DFT results

Task: estimate the transition-state theory on r2SCAN+rVV10 (no better than guessing on published processes) result for the initial uptake of tricarbonyl(trimethylenemethane)ruthenium after the inhibitor acetylacetone (enol) (100 Pa; a full layer wherever it stays) on clean ruthenium (0001) versus OH-terminated amorphous SiO₂ (4.1 OH/nm²) (precursor at 10 Pa) (remark: this method missed its lab check on sticking probabilities; first steps on ideal surfaces, not a film's selectivity; one patch of a glass that a learned potential made; the limits are for a further step that takes 1 s or no time; the reference surface relaxed to a lower form; the slab has a lower form; this approach missed its lab check on selectivity; uptake on Ru(0001) is rough).
Answer: lower limit of log10 of the uptake rate on Ru(0001) over that on SiO2 (250 °C) -0.1, lower limit of log10 of the uptake rate on Ru(0001) over that on SiO2 (350 °C) 0.1, upper limit of log10 of the uptake rate on Ru(0001) over that on SiO2 (250 °C) 1.4 and upper limit of log10 of the uptake rate on Ru(0001) over that on SiO2 (350 °C) 3.4